{"compound": "Al(Me-amd)(CH3) adsorbed on Ru(10-15)", "system": "Me-amd: N,N'-dimethylacetamidinate", "method": "rev-vdW-DF2", "remark": "some starts fell apart, so it may be short-lived", "sum of net atomic Bader charges over the adsorbate [e]": 0.80, "work function change upon adsorption at one adsorbate per 1.35 nm² [eV]": -1.13, "wavenumber of the stiffest harmonic adsorbate mode [cm⁻¹]": 3057}